crystal & symmetry & system & method & result \\
\hline
Pt$_2$InP & Pmn2$_1$, No. 31 & [001] axis strained uniaxially by -1% & DFT-PBEsol & longest P–X distance (X = first-shell neighbor) 2.690 angstrom; strain averaged over the two transverse directions 0.425 % \\
TaNbP$_2$ & Pc, No. 7 & -3% biaxial strain parallel to (001) & DFT-PBEsol & longest P–X distance (X = first-shell neighbor) 2.500 angstrom; strain perpendicular to the (001) plane 2.990 % \\
GaAlBP$_3$ & C222$_1$, No. 20 & - & DFT-PBE & longest P–X distance (X = first-shell neighbor) 2.031 angstrom \\
Cr$_2$PBr$_2$I & Pmm2, No. 25 & - & rev-vdW-DF2 & longest P–X distance (X = first-shell neighbor) 2.336 angstrom \\
Ga$_6$P$_5$As & Pmm2, No. 25 & - & DFT-PBE & longest P–X distance (X = first-shell neighbor) 2.396 angstrom \\
Ga$_3$AlP$_4$ & Amm2, No. 38 & 4.5 GPa & DFT-PBEsol & longest P–X distance (X = first-shell neighbor) 2.325 angstrom; change in cell volume -4.639 % \\
Sr$_4$In$_2$PN & Amm2, No. 38 & [100] axis strained uniaxially by -1% & DFT-PBE & longest P–X distance (X = first-shell neighbor) 3.026 angstrom; strain averaged over the two transverse directions 0.335 % \\
Na2AuP & Cmcm & +0.5% uniaxial strain along [001] & DFT-PBE & longest P–X distance (X = first-shell neighbor) 2.407 angstrom; strain averaged over the two transverse directions -0.117 % \\
GaAlNP & Pmm2, No. 25 & - & DFT-PBE & longest P–X distance (X = first-shell neighbor) 2.318 angstrom \\
Ga3PAs2 & Cc & +1.5% biaxial strain in the (010) plane & DFT-r2SCAN & longest P–X distance (X = first-shell neighbor) 2.407 angstrom; strain perpendicular to the (010) plane -0.709 % \\
Ni$_2$PAs & Amm2, No. 38 & - & DFT-PBEsol & longest P–X distance (X = first-shell neighbor) 2.371 angstrom \\
B$_8$N$_7$P & Pm, No. 6 & [010] axis strained uniaxially by -0.8% & DFT-PBEsol & longest P–X distance (X = first-shell neighbor) 1.844 angstrom; strain averaged over the two transverse directions 0.100 % \\
GaAl$_5$P$_3$Sb$_3$ & Cm, No. 8 & [010] axis strained uniaxially by +1% & DFT (LDA) & longest P–X distance (X = first-shell neighbor) 2.464 angstrom; strain averaged over the two transverse directions -0.249 % \\
In8P7As & Cm & -1% biaxial strain in the (010) plane & DFT-r2SCAN & longest P–X distance (X = first-shell neighbor) 2.561 angstrom; strain perpendicular to the (010) plane 0.715 % \\
In$_3$NPAs & Cm, No. 8 & [001] axis strained uniaxially by +0.8% & DFT-PBE & longest P–X distance (X = first-shell neighbor) 2.589 angstrom; strain averaged over the two transverse directions -0.288 % \\
Ga$_2$B$_3$P$_5$ & Imm2, No. 44 & [001] axis strained uniaxially by +1.2% & DFT-PBEsol & longest P–X distance (X = first-shell neighbor) 2.050 angstrom; strain averaged over the two transverse directions -0.292 % \\
Ta$_2$AsP & Imm2, No. 44 & - & DFT-PBE & longest P–X distance (X = first-shell neighbor) 2.566 angstrom \\
B$_2$NP & Cmm2, No. 35 & 1.5 GPa & PBE+D3(BJ) & longest P–X distance (X = first-shell neighbor) 1.853 angstrom; change in cell volume -4.625 % \\
In$_3$GaP$_3$Sb & Pm, No. 6 & [010] axis strained uniaxially by +1% & DFT-PBEsol & longest P–X distance (X = first-shell neighbor) 2.645 angstrom; strain averaged over the two transverse directions -0.263 % \\
Ga4PAs2Sb & Pm & -1.5% biaxial strain in the (100) plane & DFT-PBEsol & longest P–X distance (X = first-shell neighbor) 2.434 angstrom; strain perpendicular to the (100) plane 0.752 % \\
Ga$_4$Al$_2$P$_5$Sb & Cm, No. 8 & -1.6% biaxial strain parallel to (010) & DFT-PBEsol & longest P–X distance (X = first-shell neighbor) 2.395 angstrom; strain perpendicular to the (010) plane 1.006 % \\
Ga$_2$Al$_3$P$_2$As$_3$ & Cm, No. 8 & +2.4% biaxial strain parallel to (001) & DFT-PBE & longest P–X distance (X = first-shell neighbor) 2.434 angstrom; strain perpendicular to the (001) plane -2.036 % \\
TaCrP8 & C2 & +2% biaxial strain in the (001) plane & DFT-PBEsol & longest P–X distance (X = first-shell neighbor) 2.505 angstrom; strain perpendicular to the (001) plane -0.688 % \\
Nb$_4$AsP$_3$ & C2, No. 5 & [010] axis strained uniaxially by +1.2% & DFT-PBE & longest P–X distance (X = first-shell neighbor) 2.581 angstrom; strain averaged over the two transverse directions -0.310 % \\
Cd$_2$Ti$_2$P$_3$Cl$_3$ & C2/m, No. 12 & 6 GPa & PBE+D3(BJ) & longest P–X distance (X = first-shell neighbor) 2.622 angstrom; change in cell volume -10.99 % \\
MoP$_2$ & C2/m, No. 12 & [010] axis strained uniaxially by -1% & DFT-PBEsol & longest P–X distance (X = first-shell neighbor) 2.768 angstrom; strain averaged over the two transverse directions 0.178 % \\
Cd2Zr2P3Cl3 & C2/m & +2% uniaxial strain along [001] & PBE+D3(BJ) & longest P–X distance (X = first-shell neighbor) 2.700 angstrom; strain averaged over the two transverse directions -0.866 % \\
Zr4Al2SbP & Pm & +3% biaxial strain in the (001) plane & DFT-PBEsol & longest P–X distance (X = first-shell neighbor) 3.007 angstrom; strain perpendicular to the (001) plane -2.944 % \\
In5P3Sb2 & Cm & +3.6% biaxial strain in the (001) plane & DFT-PBEsol & longest P–X distance (X = first-shell neighbor) 2.642 angstrom; strain perpendicular to the (001) plane -3.384 % \\
MnPS$_3$ & C2/m, No. 12 & [100] axis strained uniaxially by -1.5% & rev-vdW-DF2 & longest P–X distance (X = first-shell neighbor) 2.212 angstrom; strain averaged over the two transverse directions 0.323 % \\
AlSbP$_2$Br$_2$ & P2/m, No. 10 & 1 GPa & DFT-PBEsol & longest P–X distance (X = first-shell neighbor) 2.116 angstrom; change in cell volume -2.345 % \\
TaReMo$_2$P$_4$ & Pmm2, No. 25 & -2% biaxial strain parallel to (001) & DFT-PBE & longest P–X distance (X = first-shell neighbor) 2.511 angstrom; strain perpendicular to the (001) plane 1.871 % \\